Simulation summary

| crystal | symmetry | functional | result |
|---|---|---|---|
| Ba₂CeBe₂As₄ | C2/m, no. 12 | r²SCAN+rVV10 | calculated min. direct gap 0.72 eV |
| Li₂ThS₃ | C2/m, no. 12 | r2SCAN meta-GGA | zz component of the Th electric-field-gradient tensor in its principal axis system 8.20 ×10²¹ V/m²; EFG asymmetry parameter η at the Th site 0.11; abs(CQ) for Th 616 MHz; highest-frequency Th NQR line 184 MHz |
| Sc₂VPd₉ | P4/mmm, no. 123 | r2SCAN meta-GGA | formation energy from the elements -0.7 eV/atom |
| C₄H₈CdO₆ | P2₁/c, no. 14 | r²SCAN+rVV10 | formation energy from the elements -0.9 eV/atom |
| PdC₄N₂H₆Br₂ | P2₁/c, no. 14 | r²SCAN+rVV10 | energy above hull (E_hull) 275 meV/atom; cohesive energy per atom 4.23 eV/atom; density 2.70 g/cm³ |
| CuTi₂Se₄ | C2/m, no. 12 | r2SCAN meta-GGA | largest on-site spin moment (sphere-integrated) 0.39 μB |
| Cr₃Rh₄Ir | I4/mmm, no. 139 | r2SCAN meta-GGA | elastic constant C11 344 GPa; elastic constant C12 149 GPa; elastic constant C13 151 GPa; elastic constant C33 354 GPa; elastic constant C44 181 GPa; elastic constant C66 184 GPa |
| CaC₆ | P6₃/mmc, no. 194 | r2SCAN meta-GGA | formation energy from the elements -0.1 eV/atom |
| La₄Ni₃Pd | Pmm2, no. 25 | r2SCAN meta-GGA | 4d-projected electron count per Pd site in the occupied bands 9.2; barycentre of the filled part of the Pd 4d band referenced to the Fermi energy -3.59 eV |
| CsCoSbCl₆ | P312, no. 149 | r²SCAN+U+rVV10 | abs(m_spin) on Co (SOC) 2.68 μB; total spin mag. moment incl. SO coupling 3.00 μB per formula unit |
| C₃H₈CoN₂O₆ | P2₁2₁2₁, no. 19 | r²SCAN+U+rVV10 | calculated min. direct gap 3.75 eV |
| Ti₄VCo₅ | P4/mmm, no. 123 | r2SCAN meta-GGA | bulk modulus B0 169 GPa |